Hf5Ga2Ge3 [R-3m]; MACE-MPA-0 (machine-learned potential); shear modulus (Hill average): 31.24 GPa; Young's modulus (Hill average): 84.24 GPa; elastic constant C11: 106.1 GPa; elastic constant C12: 72.58 GPa; elastic constant C13: 93.97 GPa; elastic constant C33: 133.8 GPa
CaSnN2 [Pmmn, orthorhombic]; PET-OMat-S (machine-learned potential); shear modulus (Hill average): 43.62 GPa; Young's modulus (Hill average): 112.7 GPa; Poisson's ratio (Hill average): 0.291; longitudinal speed of sound in a polycrystal: 5.494 km/s; transverse speed of sound in a polycrystal: 2.982 km/s; elastic Debye temperature: 394.7 K
GaVO4 (gallium vanadate) [Cmmm, orthorhombic], using the GaTaO4 cell parameters; PET-OMat-S (machine-learned potential); shear modulus (Hill average): 71.86 GPa; Young's modulus (Hill average): 174.1 GPa; Poisson's ratio (Hill average): 0.211; longitudinal speed of sound in a polycrystal: 6.594 km/s; transverse speed of sound in a polycrystal: 3.990 km/s; elastic Debye temperature: 584.8 K
Ba2Se3 [P-1, triclinic]; PBEsol; shear modulus (Hill average): 9.22 GPa; Young's modulus (Hill average): 25.55 GPa; Poisson's ratio (Hill average): 0.386; longitudinal speed of sound in a polycrystal: 3.092 km/s; transverse speed of sound in a polycrystal: 1.332 km/s